First-principles data

Crystal & Symmetry & Method & Remark & Energy of mixing from Rb5Ca2As3 and Cs5Ca2As3 in the I4/mmm structure [meV/atom] \\
\hline
Cs3Rb2Ca2As3 & Imm2 & PBEsol0 & doubtful: it includes the strain energy of another functional's geometry & 7.983 \\